Crystal & Space group & Functional & Transverse elastic wave velocity in the polycrystal [km s⁻¹] & Debye temperature from elastic wave velocities [K] \\
\hline
BeCd2Zn2S5 & Imm2 & PBEsol & 2.568 & 315.2 \\
Zr4CuPd3Al4 & P2/m & SevenNet-l3i5 (machine-learned potential) & 2.744 & 354.7 \\
Hf3Mo & Immm & HSE06 & 2.281 & 275.8 \\
sodium antimonite & C2/c & PBEsol & 2.193 & 293.5 \\
TaAgPd & Ama2 & r2SCAN & 2.033 & 269.3 \\
La4Ni3Ir & Pm & PET-OMat-S (machine-learned potential) & 1.246 & 138.9 \\
Hg3PClI2 & Pm & PBEsol & 0.913 & 95.84 \\
LiCu2VSe3S & Cm & PET-OMat-S (machine-learned potential) & 1.657 & 192.3 \\
BaSr2Cu6Ga3 & C2/m & MACE-MPA-0 (machine-learned potential) & 2.036 & 240.5 \\
Cd4Zn2Se2TeS3 & P1 & Stillinger-Weber (force field) & 2.543 & 286.4 \\
Mg2Zn2STe3 & Pmm2 & SevenNet-0 (machine-learned potential) & 1.855 & 201.9 \\
MgScAlS4 & Imma & PBEsol & 3.673 & 452.9 \\
SnPb2Si5 & Cm & MACE-MPA-0 (machine-learned potential) & 1.888 & 211.4 \\
Lu2B & Fm-3m & HSE03 & 2.078 & 251.9 \\
RbO & Immm & PBEsol & 1.688 & 202.1 \\
Cs2Ac2Se3S & Pm & PBEsol & 1.776 & 177.5 \\